{"compound": "beta-Si3N4", "space_group": "#176", "system": "Ti_i, defect charge 0, spin quantum number 1, point symmetry close to -1 (Ci)", "method": "r2SCAN on HSE06 geometries", "remark": "this charge is never the stable one", "net spin on all the N atoms [electrons]": 0.28, "net spin on all the Si atoms [electrons]": 0.10, "net spin on all the Ti atoms [electrons]": 1.62}